Computed values

NaBiZr2O6 [#225] by SCAN (remark: doubtful: it includes the strain energy of another functional's geometry) -> formation energy per atom -2.64 eV atom⁻¹
Ca2HfSnO6 [#12] by LAK (remark: doubtful: it includes the strain energy of another functional's geometry) -> formation energy per atom -3.16 eV atom⁻¹
CdZnHf2O6 [R3] by PBEsol -> formation energy per atom -2.64 eV atom⁻¹
CrPdOSe [Cm] by LAK (remark: doubtful: it includes the strain energy of another functional's geometry) -> formation energy per atom -0.76 eV atom⁻¹
ferroelectric LiTaO3 [R3c] by LDA (remark: doubtful: it includes the strain energy of another functional's geometry) -> formation energy per atom -3.15 eV atom⁻¹ [measured: formation enthalpy -1419.2 kJ/mol, or -2.9418 eV/atom (hexagonal, 298 K)]
CsRbPdIBr5 [#44] by PBEsol -> formation energy per atom -1.14 eV atom⁻¹
Ba2FeTaO6 [#225] by PBE+U -> formation energy per atom -3.05 eV atom⁻¹
Cd3Zn3C2Te2 [#35] by PET-MAD-S 1.6 (machine-learned potential) -> formation energy per atom 0.36 eV atom⁻¹